r²SCAN gives a (310)-oriented surface of Ca-Ni-Ga compound Ca3Ni4Ga4 (#217) (no spin) a surface energy per unit area of 1.30 J m⁻².

r²SCAN+rVV10 predicts that pyrite-type MgSe2(100) has a surface energy per unit area of 0.52 J m⁻².

r²SCAN gives a (10-1)-oriented surface of Li-Ag-Cd compound LiAg5Cd4 (#2) a surface energy per unit area of 0.82 J m⁻².

r²SCAN predicts that the (001) surface of NbMo2Tc (Pmmm) has a surface energy per unit area of 2.98 J m⁻².